{"compound": "SnInBiTe4", "system": "2D slab, +2% uniaxial strain along a shortest lattice vector", "method": "HSEsol", "remark": "doubtful", "EA [eV]": 4.3}
{"compound": "Ni12AlAgCu2", "space_group": "P-1", "system": "+1.5% biaxial strain in the (010) plane", "method": "HSE06", "magnetic moment [μ_B/atom]": 0.6}
{"compound": "LuAgMo2O8", "space_group": "P-3m1", "method": "PBEsol", "E_f [eV atom⁻¹]": -2.1}
{"compound": "Cs2AuAs", "space_group": "Cmcm", "system": "on the lattice of Cs2AuSb", "method": "PBEsol", "calculated E_g^dir [eV]": 0.694}
{"compound": "CdGeTeO6", "space_group": "P-31m", "system": "-1% biaxial strain in the (0001) plane", "method": "rev-vdW-DF2", "near-Fermi-level density of states (DOS, window half-width ≈ 0.4 eV) [states/eV per atom]": 0.583, "E_strain [meV atom⁻¹]": 2.680, "mean in-plane stress σ_∥ (positive = tensile) [GPa]": -3.108}
{"compound": "Co3Pd", "space_group": "P6_3/mmc", "system": "spins ferromagnetic", "method": "PBEsol", "average volume per atom [Å3/atom]": 12}
{"compound": "powellite (calcium molybdate)", "method": "PBEsol", "electron effective mass [m0]": 2.67}
{"compound": "Hf2GaAl3", "space_group": "R-3m", "method": "BEEF-vdW", "Hill shear modulus [GPa]": 92.29, "VRH Young's modulus [GPa]": 220.8, "stiffness matrix element C11 [GPa]": 243.1, "stiffness matrix element C12 [GPa]": 59.03, "stiffness matrix element C13 [GPa]": 61.88, "stiffness matrix element C33 [GPa]": 239.6}
{"compound": "PbMgSe2", "space_group": "Pmmn", "method": "r2SCAN+rVV10", "R at 589 nm [%]": 33.60, "n(193 nm)": 1.594, "k (193 nm)": 1.569}
{"compound": "GaVO4", "space_group": "P1", "method": "PBEsol", "calculated density [g/cm3]": 4.317, "mean NN distance [Å]": 1.752, "length of lattice vector a [Å]": 6.085, "unit-cell edge length b [Å]": 6.770, "lattice parameter c [Å]": 7.965, "average V-site bond length (first coordination sphere) [Å]": 1.983}
{"compound": "BaMg2P2O8", "space_group": "P-3", "method": "PBEsol", "electron effective mass [m0]": 0.50}
{"compound": "Ba2MoO5", "space_group": "I4mm", "method": "PBEsol", "remark": "doubtful", "orientationally averaged effective hole mass (harmonic average) [m0]": 7.892}
{"compound": "PbH4", "space_group": "I-43m", "method": "LDA", "electron effective mass [m0]": 1.11}
{"compound": "BaAu2Si", "space_group": "P6_3/mmc", "method": "PBEsol", "E_f [eV atom⁻¹]": -0.5}
{"compound": "Pb5S2Se2Te", "space_group": "R3m", "method": "PBEsol", "calculated E_g^dir [eV]": 0.293}
{"compound": "Cu4Hg2SnGeSe8", "space_group": "Amm2", "system": "on the lattice of Cu4Hg2SnGeS8", "method": "r²SCAN", "calculated E_g^dir [eV]": 0.151}
{"compound": "Ga2GeN", "space_group": "P6_3/mmc", "method": "LDA", "near-Fermi-level density of states (DOS, window half-width ≈ 0.2 eV) [states/eV per atom]": 0.354}
{"compound": "molybdenum(III) oxide", "space_group": "R-3c", "method": "HLE17", "near-Fermi-level density of states (DOS, window half-width ≈ 0.2 eV) [states/eV per atom]": 0.159}
{"compound": "CuAlSTe", "space_group": "Ama2", "method": "MS0", "remark": "doubtful: it includes the strain energy of another functional's geometry", "E_f [eV atom⁻¹]": -0.5}
{"compound": "Ta3W13", "space_group": "Amm2", "method": "r²SCAN", "length of lattice vector a [Å]": 6.384, "unit-cell edge length b [Å]": 9.033, "lattice parameter c [Å]": 9.040, "calculated density [g/cm3]": 18.68, "mean NN distance [Å]": 2.750, "shortest Ta–X distance (X in the first shell) [Å]": 2.760}
{"compound": "Ge5Si3C6", "space_group": "Cm", "system": "+2% biaxial strain in the (001) plane", "method": "PET-OMat-S (machine-learned potential)", "E_strain [meV atom⁻¹]": 9.105, "mean in-plane stress σ_∥ (positive = tensile) [GPa]": 5.446}
{"compound": "Nb2C", "space_group": "P-3m1", "system": "+3.6% shear strain between [1-100] and [11-20]", "method": "r²SCAN", "near-Fermi-level density of states (DOS, window half-width ≈ 0.2 eV) [states/eV per atom]": 0.328, "Fermi-surface average of v_F [10⁵ m/s]": 3.323, "E_strain [meV atom⁻¹]": 7.943, "shearing stress (τ) [GPa]": 4.982}
{"compound": "RbKNaAs", "space_group": "P63mc", "method": "LDA", "remark": "without LO-TO splitting", "highest phonon wavenumber at q = 0 (without LO–TO splitting) [cm-1]": 165}
{"compound": "Rb2Cd2PBi", "space_group": "P4mm", "method": "PBEsol", "stiffness matrix element C44 [GPa]": 10.08, "Poisson's ratio (Voigt–Reuss–Hill average)": 0.257, "polycrystalline longitudinal elastic wave velocity v_l [km/s]": 2.674, "shear sound speed (polycrystalline) [km/s]": 1.529, "Debye temperature (elastic) [K]": 161.4}
{"compound": "Zr6IrSb2", "space_group": "P-62m", "method": "PBEsol", "near-Fermi-level density of states (DOS, window half-width ≈ 0.2 eV) [states/eV per atom]": 0.764}
{"compound": "NbV3Se6Te2", "space_group": "P3m1", "method": "optPBE-vdW", "average volume per atom [Å3/atom]": 23}
{"compound": "Ca2MoO4", "space_group": "Cmce", "system": "at 8 GPa", "method": "PBEsol", "k (589 nm)": 0.141, "n(193 nm)": 2.024, "k (193 nm)": 0.648}
{"compound": "Cr4Mg2CAs", "space_group": "P-3m1", "method": "r²SCAN", "remark": "doubtful", "stiffness matrix element C44 [GPa]": 21.99, "Poisson's ratio (Voigt–Reuss–Hill average)": 0.341, "polycrystalline longitudinal elastic wave velocity v_l [km/s]": 5.019, "shear sound speed (polycrystalline) [km/s]": 2.467, "Debye temperature (elastic) [K]": 331.0}
{"compound": "Au3Cd", "space_group": "I4/mmm", "system": "+2% uniaxial strain along [110]", "method": "PBEsol+SOC", "near-Fermi-level density of states (DOS, window half-width ≈ 0.2 eV) [states/eV per atom]": 0.310, "Fermi-surface average of v_F [10⁵ m/s]": 12.03}
{"compound": "NaGaTe2", "space_group": "R-3m", "system": "on the lattice of NaScTe2", "method": "PBEsol", "remark": "doubtful", "near-Fermi-level density of states (DOS, window half-width ≈ 0.2 eV) [states/eV per atom]": 0.349}
{"compound": "Mn8Ge", "space_group": "I4/mmm", "method": "LDA", "near-Fermi-level density of states (DOS, window half-width ≈ 0.2 eV) [states/eV per atom]": 1.201}
{"compound": "FeRh3Al2", "space_group": "P4/mmm", "method": "PET-OMat-S (machine-learned potential)", "bulk elastic modulus [GPa]": 186}